Calculated properties

| Compound | Symmetry | System | Functional | Result |
|---|---|---|---|---|
| titanium ruthenium cobalt phosphide TiRuCoP₂ | I4̄m2 | using the ScRuCoP₂ cell parameters | r2SCAN meta-GGA | average nearest-neighbor distance 2.370 angstrom; ⟨d⟩ from the Ti site to its 16 NNs 2.964 angstrom |
| Ta₂W₂Mo intermetallic | I4mm | ε_[100] = +3%, uniaxial | EAM (force field) | average volume per atom 16.7 Å^3/atom |
| Pd₉InSn₂ intermetallic | P3̄m1 | - | DFT (PBEsol) | average volume per atom 15.7 Å^3/atom |
| LaYSn₂ intermetallic | P4/mmm | using the LaYAl₂ cell parameters | r2SCAN meta-GGA | theoretical band gap 0.00 eV |
| Hf₂RhCu₃ intermetallic | P4mm | - | r2SCAN meta-GGA | DOS within ~0.2 eV of EF 0.453 states/eV per atom |
| RbMg4Sb3 | R-3m | - | PET-MAD-S 1.6+D3(BJ) (machine-learned potential) | lowest zone-center optical phonon frequency (negative if imaginary) 53.85 cm⁻¹; κl,avg (300 K) 2.903 W m-1 K-1; κL (⊥ c, 300 K) 3.254 W m-1 K-1; κph ∥ c at room temperature 2.200 W m-1 K-1; isotropic average of the lattice thermal conductivity tensor at room temperature in the absence of isotopic disorder 2.927 W m-1 K-1 |
| Cs₂MoO₂S₂ | C2/c | -2.4% equibiaxial strain in (001) | r2SCAN meta-GGA | lowest zone-center optical phonon frequency (negative if imaginary) 26.28 cm⁻¹; mean high-frequency relative permittivity 3.288; directionally averaged long-wavelength refractive index 1.813 |
| ruthenium oxide RuO₄ | I4̄2m | pressure: 6 GPa | optB88-vdW | lowest zone-center optical phonon frequency (negative if imaginary) 169.8 cm⁻¹ |
| ordered In₀.₅Ga₀.₂₅Al₀.₂₅As | I4̄ | - | rev-vdW-DF2 | average volume per atom 26.4 Å^3/atom |
| lanthanum yttrium silver telluride LaY₃Ag₄Te₈ | P1 | - | HISS | theoretical band gap 1.57 eV |
| Ga₄AlInN₄SbP | Cm | - | HSE06 hybrid DFT | DOS within ~0.4 eV of EF 0.165 states/eV per atom; maximum phonon frequency at Γ (simulation cell) 661.1 cm⁻¹ |
| Sr2HgO3 | R-3m | - | DFT (PBEsol) | directionally averaged long-wavelength refractive index 2.003; birefringence Δn (ne − no) 0.207 |